Calculated properties

formula; system; theory; remark; result
cleavage of the Si–Cl bond in SiCl(OH)2-Cl by aqueous HF; 3 extra explicit H2O, [etchant] = 1 M, direct, adduct-free alternative to the lowest pathway found; LC-ωPBE-D3(BJ)/SMD//B3LYP-D4; this method missed its lab check; free energy of activation ΔG_act (25 °C, max. rise from reactants or any prior minimum) 54.7 kJ mol⁻¹
α-In2Se3-like monolayer Ga2S3; at -4% biaxial strain, uniform polarization reversal at fixed lattice, starting with the fourfold metal below and sixfold above, s is the path length over all atoms; r2SCAN+rVV10; not checked against measurements; "height of the middle anion above the metals' mean at s = 0.29 Å 0.30 Å; height of the middle anion above the metals' mean at s = 0.59 Å 0.28 Å; height of the middle anion above the metals' mean at s = 0.9 Å 0.24 Å; height of the middle anion above the metals' mean at s = 1.22 Å 0.19 Å; height of the middle anion above the metals' mean at s = 1.55 Å 0.13 Å; height of the middle anion above the metals' mean at s = 1.85 Å 0.06 Å"
amorphous HfO2 with 6.7 OH/nm²; "reaction C3H9OSi* + H2O → C3H10OSi + OH* at a full inhibitor layer of (dimethylamino)trimethylsilane (bound by SiMe3(NMe2) + H* → SiC3H9* + C2H7N; 2.5 per nm²), cell footprint 1.19 nm²"; r2SCAN+rVV10; one patch of a glass that a learned potential made; "d_TS(H–O) of the bond formed in the reaction 1.13 Å; d_TS(O–Hf) of the bond formed in the reaction 2.08 Å; O–H separation at the saddle point for the bond that breaks 1.27 Å; O–Hf separation at the saddle point for the bond that breaks 2.43 Å; lower bound on the magnitude of the imaginary vibrational frequency at the transition state 269 cm-1; ZPE correction to the transition-state energy, relative to the separated reactants 0.01 eV"
dried amorphous SiO2, with strained, exposed Si and 1.4 free OH per nm²; "reaction HfCl4 → HfCl3* + Cl* at a full inhibitor layer of butanethiol (bound by BuSH → C4H9S* + H*; 0.7 per nm²), 1.45 nm² cell"; HSE06-D3(BJ)//r2SCAN+rVV10; "not checked against measurements; one patch of a glass that a learned potential made; the slab has a lower form"; reaction energy with the products still adsorbed, referenced to the separated reactants -1.33 eV
a shorted capacitor of tetragonal (P4mm) BaTiO3 (001) between Ag(001) electrodes; 16 cation planes thick, ending in TiO2 below and BaO above, fcc Ag strained to fit the film, abrupt single-domain model, polarized toward the top interface, reached by spontaneous reversal from the opposite polarity; TASK on r2SCAN+rVV10 geometries; "not checked against measurements; carriers spilled into the film in r2SCAN+rVV10, so barriers and fields reflect a pinned band edge, not the interface"; E_⊥ in the film (normal to the film plane, negative if opposing P) 0.0 MV/cm
Zn/Ti co-substituted wurtzite GaN with cation-site fractions of 16.7% Zn and 16.7% Ti; fully relaxed Ga32Zn8Ti8N48 supercell, one special quasi-random structure; r2SCAN+rVV10; -; "average Bader charge of Ga 1.66 e; average Bader charge of Zn 1.12 e; average Bader charge of Ti 2.04 e; average Bader charge of N -1.64 e"
wurtzite GaN with La on 33.3% of the cation sites; (0001) film at -2% biaxial strain, one quasi-random Ga32La16N48 cell; r²SCAN; the same calculation in HSE06 missed its lab check; calculated band gap E_g (counting any defect levels) 1.57 eV
C-for-Si substitution at the (101) twin boundary of C54-TiSi2; 1.24 solute atoms per nm², axes named a < b < c; RPBE; not checked against measurements; minimum E_seg with respect to an equivalent bulk TiSi2 site (negative if bound) -1.51 eV